Computed values

crystal  symmetry  case  theory  lowest Γ-point phonon frequency excluding acoustic modes (imaginary reported as negative) [cm^-1]
NaPb3Ta2O9 (sodium lead tantalum oxide)  P-3m1, no. 164  -  PBEsol  -150.1
LuTaO4 (lutetium tantalum oxide)  I41/amd, no. 141  -  MACE-MPA-0+D3(BJ) (machine-learned potential)  39.84
GaAl2P3  P3m1  +1.6% uniaxial strain along [0001]  PBEsol  84.50
Sc4SiGeSe2  P2/m, no. 10  -  MACE-MPA-0 (machine-learned potential)  98.22
Pu2O2S  P-3m1, no. 164  ε_[0001] = +0.8%, uniaxial  PBEsol  79.74
Au8In3Sn  R3m  -  PBEsol  -56.10
cubic Laves phase PbAu2  -  biaxial ε∥ = -1.5%, (001) plane  LDA  -31.87
Sc-Hf-Ag compound Sc3HfAg4  P4/mmm, no. 123  -  PBEsol  52.78